Simulation summary

We ran PBEsol on r2SCAN+rVV10 geometries on anatase (TiO2)_8 containing 2 substitutional Te at Ti positions (one quasi-random cell, stress-free, space group P-1, the ideal anatase cell's axes a ≤ b) (remark: this method missed its lab check) and found that its optical permittivity along a is 5.41, its optical permittivity along b is 6.04 and its optical permittivity along c is 6.15.
We ran DFT-LDA on rutile TiO2 with 2 P for Ti and 2 N for O in 8 formula units (lowest arrangement found, stress-free, space group C2, the ideal rutile cell's axes a ≤ b) (remark: the same calculation in PBEsol on the r2SCAN+rVV10 structure missed its lab check; the rutile cell is partly reconstructed) and found that its optical permittivity along a is 5.96, its optical permittivity along b is 5.96 and its optical permittivity along c is 7.63.
When perovskite (SrTiO3)_4 containing 1 Sr-site La and 1 Ti-site Al (lowest arrangement found, (001) film at 0% biaxial strain, space group P1, pseudocubic axes a ≤ b) is calculated with DFT-LDA (remark: the same calculation in PBEsol on the r2SCAN+rVV10 structure missed its lab check; for one orientation of the dopants), the optical permittivity along a is 5.63, the optical permittivity along b is 5.76 and the optical permittivity along c is 5.72.
When rutile-structured TiO2 with 1 zinc substituted for titanium and 1 missing oxygen atom per 8 formula units (lowest arrangement found, stress-free, space group Cm, the ideal rutile cell's axes a ≤ b) is calculated with DFT-LDA (remark: the same calculation in PBEsol on the r2SCAN+rVV10 structure missed its lab check), the optical permittivity along a is 6.38, the optical permittivity along b is 6.38 and the optical permittivity along c is 7.15.
When anatase-type TiO2 ((101) film at -3% biaxial strain, space group C2/m, the ideal anatase cell's axes) is calculated with DFT-LDA (remark: the same calculation in PBEsol on the r2SCAN+rVV10 structure missed its lab check), the optical permittivity along a is 6.51, the optical permittivity along b is 7.09 and the optical permittivity along c is 6.16.
When perovskite-type BaSnO3 (stress-free, space group Pm-3m, pseudocubic axes a ≤ b ≤ c) is calculated with PBEsol on r2SCAN+rVV10 geometries (remark: this method missed its lab check), the optical permittivity along a is 4.95, the optical permittivity along b is 4.95 and the optical permittivity along c is 4.95.
When (Dy + F)-doped rutile TiO2 (8-f.u. cell, 1 Ti replaced with Dy, 1 O replaced with F) (lowest arrangement found, stress-free, space group Cm, the ideal rutile cell's axes a ≤ b) is calculated with GGA-PBEsol (remark: the same calculation in PBEsol on the r2SCAN+rVV10 structure missed its lab check), the optical permittivity along a is 5.98, the optical permittivity along b is 5.98 and the optical permittivity along c is 6.81.
When anatase (TiO2)_8 containing 3 substitutional Sn at Ti positions (one quasi-random cell, stress-free, space group P2, the ideal anatase cell's axes a ≤ b) is calculated with GGA-PBEsol (remark: the same calculation in PBEsol on the r2SCAN+rVV10 structure missed its lab check), the optical permittivity along a is 5.48, the optical permittivity along b is 5.48 and the optical permittivity along c is 5.35.